Simulation summary

Task: estimate the HSE06 result for a free-standing 2D crystal of ordered Sb₂Se₁.₅Te₁.₅ in C2/m, No. 12 (1L).
Answer: theoretical bandgap energy 0.95 eV
Experiment gives bulk Sb2Se1.5Te1.5 (alloy) an optical gap of 0.09 eV (optical properties).

Q: What does PBE give for ordered AlP₀.₆As₀.₄ in R3m, No. 160 (remark: doubtful: it includes the strain energy of another functional's geometry)?
A: The formation energy is -0.58 eV per atom.

Q: What does PET-MAD-S 1.6 (machine-learned potential) give for a (0 1 0)-oriented surface of Zn₂CdMgO₄ in Amm2, No. 38 (8.0 Å thick film)?
A: The surface energy per unit area is 2.30 J/m^2.

Q: What does PBEsol give for a B atom occupying a C lattice site in Si₂CGe in P6₃mc, No. 186 (1 out of 8)?
A: The unit cell dimension a is 3.434 Å, the unit-cell parameter c is 11.88 Å, the average distance from the impurity site to the 4 nearest atoms is 2.044 Å and the relative change in volume per atom is 0.972 %.